Computed values

1. Gd2NiCuIn (Amm2, No. 38): r2SCAN calculated band gap 0.00 eV
2. Sc6Co5Rh (Cmmm, No. 65): r2SCAN electrons per atom (filled shells, Sc 3d) 2.0, band centre from the Fermi level (filled shells, Sc 3d) -1.87 eV, electrons per atom (filled shells, Co 3d) 7.9, band centre from the Fermi level (filled shells, Co 3d) -1.77 eV, electrons per atom (filled shells, Rh 4d) 8.4, band centre from the Fermi level (filled shells, Rh 4d) -2.77 eV
3. CeIrIn (P-62m, No. 189): r2SCAN resistivity times mean free path along worst axis 31.2 ×10⁻¹⁶ Ω m²
4. ScHfNi2 (Fm-3m, No. 225): r2SCAN bulk modulus 141 GPa
5. AgAlSbS4 (Imma, No. 74): HSE06 calculated band gap with spin-orbit coupling 0.00 eV
6. MgZn2O3 (Immm, No. 71): r2SCAN energy of formation -2.02 eV/atom
7. BiCu2Br6 (P-1, No. 2): r2SCAN+U+rVV10 largest spin moment within a sphere 0.26 μB
8. AgVP2O7 (P2_1/c, No. 14): r2SCAN+U hole mass (along b) 7.0 m_e, hole mass (at 15° from the normal to the bc plane) 7.5 m_e, hole mass (at 15° from c) 14 m_e
9. Lu(OH)2Cl (P2_1/m, No. 11): r2SCAN+rVV10 elastic constant (C46) 5.4 GPa
10. C18H10Cl2N2O2 (P-1, No. 2): r2SCAN+rVV10 quadrupole coupling size (N) 2.94 MHz, highest NQR line (N) 2.55 MHz, field gradient Vzz (Cl) 34.6 ×10²¹ V/m², field gradient's asymmetry (Cl) 0.10, quadrupole coupling size (Cl) 68.4 MHz, highest NQR line (Cl) 34.3 MHz
11. Y2Hf2Sn2N (I4/mmm, No. 139): r2SCAN colour CIELAB (L*) 76, colour CIELAB (a*) -2, colour CIELAB (b*) 4, colour CIELAB (C*) 5
12. MgSnGeBr6 (P4_2nm, No. 102): r2SCAN+rVV10 volume 30.6 Å³/atom
13. C20H10ClFN2O (P-1, No. 2): r2SCAN+rVV10 quadrupole coupling size (Cl) 69.3 MHz, highest NQR line (Cl) 34.8 MHz, field gradient Vzz (F) 27.3 ×10²¹ V/m², field gradient's asymmetry (F) 0.22
14. Sr3Pd2Au (Cmmm, No. 65): r2SCAN volume 26.2 Å³/atom
15. WCrFeAl (F-43m, No. 216): r2SCAN volume 13.0 Å³/atom
16. Sr2Pd3ZnGa4 (P-4m2, No. 115): r2SCAN shear modulus 20.7 GPa, Young's modulus 57.2 GPa, Poisson ratio 0.38, density 6.95 g/cm³, hydrostatic bulk modulus 80.4 GPa, universal anisotropy index 0.99
17. EuAcMg2 (P4/mmm, No. 123): r2SCAN nearest neighbours (Ac–Mg) 3.54 Å, nearest neighbours (Eu–Mg) 3.54 Å
18. BaGa2Br6 (R3, No. 146): r2SCAN with spin–orbit coupling r2SCAN gap with the coupling 3.60 eV
19. BaCoP (Cmce, No. 64): r2SCAN largest spin moment within a sphere 0.90 μB, best other order less best altermagnet -32 meV per magnetic atom
20. C14H20Cl2N2Na2O7S2 (C2, No. 5): r2SCAN+rVV10 mean Bader charge (Na) 0.90 e, mean Bader charge (C) -0.05 e, mean Bader charge (O) -1.34 e, mean Bader charge (N) -1.16 e, mean Bader charge (H) 0.22 e, mean Bader charge (S) 3.15 e
21. BiP3O9 (P2_1/c, No. 14): r2SCAN elastic constant (C44) 28.4 GPa, elastic constant (C55) 16.2 GPa, elastic constant (C66) 10.2 GPa, elastic constant (C15) -4.2 GPa, elastic constant (C25) -5.8 GPa, elastic constant (C35) -8.1 GPa
22. CaAu2Zn3 (P6/mmm, No. 191): r2SCAN permittivity at 633 nm (ε1) -14, permittivity at 633 nm (ε2) 8.6
23. ordered Ga0.2Al0.8P (Imm2, No. 44): r2SCAN elastic constant (C44) 67.8 GPa, elastic constant (C55) 68.0 GPa, elastic constant (C66) 36.2 GPa
24. CaPd2SiAs (I4mm, No. 107): r2SCAN electrons per atom (filled shells, Pd 4d) 9.3, band centre from the Fermi level (filled shells, Pd 4d) -3.58 eV, electrons per atom (filled shells, Si 3p) 3.0, band centre from the Fermi level (filled shells, Si 3p) -3.83 eV, electrons per atom (filled shells, As 4s) 1.6, band centre from the Fermi level (filled shells, As 4s) -11.61 eV
25. MnCr2VO8 (Cmmm, No. 65): r2SCAN+U mean Bader basin volume (Mn) 6.7 Å³, mean Bader basin volume (Cr) 7.0 Å³, mean Bader basin volume (V) 6.2 Å³, mean Bader basin volume (O) 10.9 Å³
26. Ce6NiBr10 (P-1, No. 2): r2SCAN+rVV10 energy above hull 40 meV/atom, cohesive energy 4.44 eV/atom, density 4.89 g/cm³
27. La6RuIr2Br3 (C2/m): r2SCAN+rVV10 colour CIELAB (L*) 64, colour CIELAB (a*) 4, colour CIELAB (b*) -4, colour CIELAB (C*) 6
28. C14H21N3OS (P-1, No. 2): r2SCAN+rVV10 mean Bader charge (C) 0.15 e, mean Bader charge (H) 0.11 e, mean Bader charge (O) -1.26 e, mean Bader charge (N) -1.02 e, mean Bader charge (S) -0.12 e
29. NbPt8Ga2 (C2/m, No. 12): r2SCAN states at Fermi level with spin-orbit coupling 0.70 per eV per atom
30. K7O2I2Br (I4/mmm, No. 139): r2SCAN+rVV10 mean electron mass 0.39 m_e
31. C14H14ClN3O (P-1, No. 2): r2SCAN+rVV10 energy above hull 167 meV/atom, cohesive energy 4.99 eV/atom, density 1.46 g/cm³
32. AuAl5S8 (F-43m, No. 216): r2SCAN shifted to the HSE06 gap direct absorption at 589 nm 0.00 per μm, efficiency of an ideal solar cell 0.5 μm thick by direct absorption 14.2 %